Computed values

DFT (PBEsol) predicts that a film, in (101) orientation, of Zn2BaAs2 (approximately 8 Å thick, indexed in the ordered unit cell, with Bi on the outermost As sites) has a mean nearest-neighbour distance of 2.683 Å, an out-of-plane distance between the outermost atoms of 7.689 Å and a d_NN between a substituted site and the rest of the film of 2.629 Å. DFT (PBEsol) predicts that NbLi2O2 [#164] has a density of states within about 0.4 eV of the Fermi energy of 0.193 states/eV per atom.